Formula & Space group & System & Method & Remark & Static relative permittivity & measured \\
\hline
Ba4As2HBr & R-3m & +3% biaxial strain in the (0001) plane, other dimensions held & PBEsol & doubtful & 25.2 & - \\
BaYCuSe3 & Cmcm & -3% biaxial strain in the (001) plane, other dimensions held & r²SCAN & - & 13.7 & - \\
Ga5P3Se3 & Pmm2 & - & PBEsol & doubtful & 12.4 & - \\
Na2CuPS4 & I-4 & - & PBEsol & - & 14.3 & - \\
2H-zinc(II) selenide & - & +0.5% uniaxial strain along [11-20] & PBEsol+U & - & 9.8 & unstrained ZnSe (zincblende, F-43m): static permittivity 9.2 \\
ordered MgSe0.5Te0.5 & R-3m & - & PBEsol & - & 20.5 & - \\
LiScC & F-43m & +2% uniaxial strain along [111] & PBEsol & doubtful & 18.7 & - \\
BeZn4S5 & I-4m2 & -1.2% biaxial strain in the (001) plane & PBEsol & - & 8.7 & - \\
SrCaBi2O6 & R3 & - & r2SCAN+D3(BJ)-ATM & - & 21.0 & - \\
Ra3SrSe4 & Cmmm & - & PBEsol & - & 14.2 & - \\
ordered Mg0.25Cd0.75S & P3m1 & +3% uniaxial strain along [0001] & PBEsol & - & 8.9 & - \\
LiZn2AlO4 & I-42m & - & PBEsol & - & 7.4 & - \\
thallium niobate & R3m & - & PBEsol & - & 35.9 & - \\
ordered MgP0.5As1.5 & Cmc21 & - & PBEsol & doubtful & 15.1 & - \\
Na2HfSeO6 & R-3 & - & PBEsol & - & 24.4 & - \\
MgBr2 & I-42d & on the lattice of MgCl2 & r²SCAN & doubtful: it relaxed to a cell whose proportions differ from the given one's by over 8% & 4.7 & - \\
Sr4PbTe4Se & Cm & - & PBEsol & - & 21.9 & - \\
BaSr3Mg2As4 & Cm & +0.75% uniaxial strain along [001] & r²SCAN & - & 14.7 & - \\
21R-silicon carbide & R3m & +1.2% uniaxial strain along [1-100] & PBEsol & - & 10.6 & unstrained SiC (6H, P63mc): static permittivity 9.66 \\
Cs3RbPd2Te4 & C2 & at 2 GPa & PBEsol & doubtful & 10.2 & - \\
Mg6TiO8 & Fm-3m & - & PBEsol & - & 12.4 & - \\
Na2HgTe2 & I4/mmm & - & r2SCAN+D3(BJ) & - & 7.7 & - \\
BeZn3Te4 & P-4m2 & -2.4% biaxial strain in the (100) plane & PBEsol & - & 10.5 & - \\
Na2CdZn3AlGaSe8 & P1 & - & PBEsol & - & 9.4 & - \\